DFT results

| Compound | Symmetry | Theory | Result |
|---|---|---|---|
| tetragonal EuGa2Al2 | I4/mmm | DFT-r2SCAN | occupation n_4p per Ga atom 2.3; E_F-referenced center of mass of the occupied Ga 4p partial DOS -3.41 eV; occupation n_3p per Al atom 1.9; E_F-referenced center of mass of the occupied Al 3p partial DOS -4.12 eV |
| AuSb2Se | Pmmm | DFT-r2SCAN | occupation n_4p per Se atom 4.3; E_F-referenced center of mass of the occupied Se 4p partial DOS -4.11 eV |
| MnWO3 | R-3 | r²SCAN+U | occupation n_3d per Mn atom 5.2; mean energy of the filled manganese 3d states measured from the valence band edge -3.06 eV; occupation n_5d per W atom 3.6; mean energy of the filled tungsten 5d states measured from the valence band edge -4.06 eV; occupation n_2p per O atom 5.1; mean energy of the filled oxygen 2p states measured from the valence band edge -4.91 eV |
| ferroelectric Pb5Al3F19 | - | DFT-r2SCAN | occupation n_2p per F atom 5.6; mean energy of the filled fluorine 2p states measured from the valence band edge -2.78 eV |
| double perovskite Sr2SmSbO6 | - | DFT-r2SCAN | occupation n_2p per O atom 5.1; mean energy of the filled oxygen 2p states measured from the valence band edge -1.45 eV |
| monoclinic Mg2Pd8Ga | C2/m | DFT-r2SCAN | occupation n_4d per Pd atom 9.5; E_F-referenced center of mass of the occupied Pd 4d partial DOS -2.64 eV; occupation n_4s per Ga atom 1.2; E_F-referenced center of mass of the occupied Ga 4s partial DOS -6.86 eV; occupation n_4p per Ga atom 2.0; E_F-referenced center of mass of the occupied Ga 4p partial DOS -3.78 eV |
| hexagonal Nb4InC2Bi | P-6m2 | DFT-r2SCAN | occupation n_2p per C atom 3.2; E_F-referenced center of mass of the occupied C 2p partial DOS -4.63 eV; occupation n_6s per Bi atom 1.6; E_F-referenced center of mass of the occupied Bi 6s partial DOS -11.91 eV; occupation n_6p per Bi atom 3.3; E_F-referenced center of mass of the occupied Bi 6p partial DOS -4.01 eV |
| trigonal Ca3Al3SbSi2O14 | P321 | DFT-r2SCAN | occupation n_3p per Al atom 0.7; mean energy of the filled aluminum 3p states measured from the valence band edge -3.44 eV; occupation n_5s per Sb atom 0.7; mean energy of the filled antimony 5s states measured from the valence band edge -7.49 eV; occupation n_5p per Sb atom 1.1; mean energy of the filled antimony 5p states measured from the valence band edge -4.26 eV |
| K2PaTeO6 | P4mm | DFT-r2SCAN | occupation n_5s per Te atom 1.2; E_F-referenced center of mass of the occupied Te 5s partial DOS -9.42 eV; occupation n_5p per Te atom 1.5; E_F-referenced center of mass of the occupied Te 5p partial DOS -6.44 eV; occupation n_2p per O atom 4.8; E_F-referenced center of mass of the occupied O 2p partial DOS -3.73 eV |
| monoclinic Y2Co | C2/m | DFT-r2SCAN | occupation n_4d per Y atom 2.1; E_F-referenced center of mass of the occupied Y 4d partial DOS -1.42 eV; occupation n_3d per Co atom 7.9; E_F-referenced center of mass of the occupied Co 3d partial DOS -1.77 eV |
| orthorhombic Co6Ga5Al | Cmmm | DFT-r2SCAN | occupation n_3p per Al atom 2.2; E_F-referenced center of mass of the occupied Al 3p partial DOS -4.60 eV |
| rhombohedral Zr2MoFe3 | R-3m | DFT-r2SCAN | occupation n_4d per Zr atom 3.2; E_F-referenced center of mass of the occupied Zr 4d partial DOS -2.01 eV; occupation n_4d per Mo atom 5.5; E_F-referenced center of mass of the occupied Mo 4d partial DOS -2.36 eV; occupation n_3d per Fe atom 6.7; E_F-referenced center of mass of the occupied Fe 3d partial DOS -2.68 eV |
| Ra2AlH7 | C2/c | DFT-r2SCAN | occupation n_3p per Al atom 2.2; mean energy of the filled aluminum 3p states measured from the valence band edge -2.54 eV; occupation n_1s per H atom 1.4; mean energy of the filled hydrogen 1s states measured from the valence band edge -1.70 eV |
| rhombohedral Na3Sc3HfO8 | R-3m | DFT-r2SCAN | occupation n_3d per Sc atom 1.2; mean energy of the filled scandium 3d states measured from the valence band edge -2.09 eV; occupation n_5d per Hf atom 1.8; mean energy of the filled hafnium 5d states measured from the valence band edge -2.69 eV; occupation n_2p per O atom 5.0; mean energy of the filled oxygen 2p states measured from the valence band edge -1.59 eV |
| Y2Zn3Al | Fmmm | DFT-r2SCAN | occupation n_4d per Y atom 2.5; E_F-referenced center of mass of the occupied Y 4d partial DOS -1.90 eV; occupation n_3d per Zn atom 9.9; E_F-referenced center of mass of the occupied Zn 3d partial DOS -7.27 eV; occupation n_3p per Al atom 3.0; E_F-referenced center of mass of the occupied Al 3p partial DOS -2.07 eV |
| trigonal La3Ni2Rh2As4 | P-3m1 | DFT-r2SCAN | occupation n_5d per La atom 2.2; occupation n_4f per La atom 0.2; E_F-referenced center of mass of the occupied La 4f partial DOS -1.72 eV; occupation n_3d per Ni atom 8.9; E_F-referenced center of mass of the occupied Ni 3d partial DOS -1.57 eV; occupation n_4d per Rh atom 8.3 |
| monoclinic Tl2Sn3I8 | C2/m | r²SCAN+rVV10 | occupation n_5p per I atom 5.2; mean energy of the filled iodine 5p states measured from the valence band edge -2.04 eV |
| triclinic WTc2Se4 | P1 | DFT-r2SCAN | occupation n_5d per W atom 4.9; mean energy of the filled tungsten 5d states measured from the valence band edge -2.90 eV; occupation n_4d per Tc atom 5.9; mean energy of the filled technetium 4d states measured from the valence band edge -2.81 eV; occupation n_4p per Se atom 4.3; mean energy of the filled selenium 4p states measured from the valence band edge -3.32 eV |
| monoclinic PuTaO6 | C2/m | r²SCAN+U | occupation n_6d per Pu atom 1.5; mean energy of the filled plutonium 6d states measured from the valence band edge -3.30 eV; occupation n_5f per Pu atom 4.6; mean energy of the filled plutonium 5f states measured from the valence band edge -2.11 eV; occupation n_5d per Ta atom 2.2; mean energy of the filled tantalum 5d states measured from the valence band edge -3.56 eV |
| monoclinic KCr(CO3)(PO4) | P2_1 | r²SCAN+U | occupation n_3p per K atom 6.0; mean energy of the filled potassium 3p states measured from the valence band edge -11.32 eV; occupation n_3d per Cr atom 3.9; mean energy of the filled chromium 3d states measured from the valence band edge -3.14 eV; occupation n_2p per C atom 1.4; mean energy of the filled carbon 2p states measured from the valence band edge -5.64 eV |
| cubic La3Rh4Ga4 | I-43m | DFT-r2SCAN | occupation n_5d per La atom 2.1; E_F-referenced center of mass of the occupied La 5d partial DOS -2.29 eV; occupation n_4f per La atom 0.2; E_F-referenced center of mass of the occupied La 4f partial DOS -1.54 eV; occupation n_4d per Rh atom 8.3; E_F-referenced center of mass of the occupied Rh 4d partial DOS -2.55 eV |
| trigonal SrBiTaO6 | P-31c | DFT-r2SCAN | occupation n_2p per O atom 5.0; mean energy of the filled oxygen 2p states measured from the valence band edge -1.62 eV |
| orthorhombic Sc3Ni2Si2 | Pbcm | DFT-r2SCAN | occupation n_3d per Sc atom 1.9; E_F-referenced center of mass of the occupied Sc 3d partial DOS -1.96 eV; occupation n_3d per Ni atom 8.9; E_F-referenced center of mass of the occupied Ni 3d partial DOS -2.32 eV; occupation n_3p per Si atom 3.4; E_F-referenced center of mass of the occupied Si 3p partial DOS -3.10 eV |
| monoclinic FeNbTe2 | P2_1/c | r²SCAN+rVV10 | occupation n_3d per Fe atom 6.8; E_F-referenced center of mass of the occupied Fe 3d partial DOS -2.73 eV; occupation n_4d per Nb atom 4.4; E_F-referenced center of mass of the occupied Nb 4d partial DOS -2.54 eV; occupation n_5s per Te atom 1.8; E_F-referenced center of mass of the occupied Te 5s partial DOS -11.78 eV |
| tetragonal HfRhAu | I4mm | DFT-r2SCAN | occupation n_5d per Hf atom 2.9; E_F-referenced center of mass of the occupied Hf 5d partial DOS -2.79 eV; occupation n_4d per Rh atom 8.4; E_F-referenced center of mass of the occupied Rh 4d partial DOS -2.24 eV; occupation n_5d per Au atom 9.5; E_F-referenced center of mass of the occupied Au 5d partial DOS -4.95 eV |
| monoclinic Tl3Cu3V2S8 | C2 | DFT-r2SCAN | occupation n_6s per Tl atom 1.9; mean energy of the filled thallium 6s states measured from the valence band edge -4.60 eV; occupation n_6p per Tl atom 0.8; occupation n_3d per Cu atom 9.6; mean energy of the filled copper 3d states measured from the valence band edge -2.41 eV; occupation n_3d per V atom 3.8 |
| La2Co2Ga2N | C2/m | DFT-r2SCAN | occupation n_4s per Ga atom 1.2; E_F-referenced center of mass of the occupied Ga 4s partial DOS -6.52 eV; occupation n_4p per Ga atom 2.2; E_F-referenced center of mass of the occupied Ga 4p partial DOS -2.13 eV; occupation n_2p per N atom 4.0; E_F-referenced center of mass of the occupied N 2p partial DOS -4.45 eV |
| monoclinic MgPd2Zn2 | C2/m | DFT-r2SCAN | occupation n_4d per Pd atom 9.6; E_F-referenced center of mass of the occupied Pd 4d partial DOS -3.18 eV; occupation n_3d per Zn atom 10; E_F-referenced center of mass of the occupied Zn 3d partial DOS -7.42 eV |
| CuAgSn | Immm | DFT-r2SCAN | occupation n_3d per Cu atom 9.8; E_F-referenced center of mass of the occupied Cu 3d partial DOS -3.08 eV; occupation n_4d per Ag atom 9.8; E_F-referenced center of mass of the occupied Ag 4d partial DOS -5.09 eV; occupation n_5s per Sn atom 1.6; E_F-referenced center of mass of the occupied Sn 5s partial DOS -7.06 eV |
| orthorhombic Sc2CoB6 | Pbam | DFT-r2SCAN | occupation n_3d per Sc atom 1.8; E_F-referenced center of mass of the occupied Sc 3d partial DOS -3.45 eV; occupation n_3d per Co atom 7.7; E_F-referenced center of mass of the occupied Co 3d partial DOS -2.67 eV; occupation n_2p per B atom 2.6; E_F-referenced center of mass of the occupied B 2p partial DOS -4.64 eV |
| A15 V3Au | - | DFT-r2SCAN | occupation n_3d per V atom 4.0; E_F-referenced center of mass of the occupied V 3d partial DOS -1.54 eV; occupation n_5d per Au atom 9.4; E_F-referenced center of mass of the occupied Au 5d partial DOS -5.97 eV |
| monoclinic Sr6AsP3 | P2_1/c | r²SCAN+rVV10 | occupation n_4s per As atom 1.8; mean energy of the filled arsenic 4s states measured from the valence band edge -8.89 eV; occupation n_4p per As atom 5.0; mean energy of the filled arsenic 4p states measured from the valence band edge -0.76 eV; occupation n_3p per P atom 4.9; mean energy of the filled phosphorus 3p states measured from the valence band edge -0.75 eV |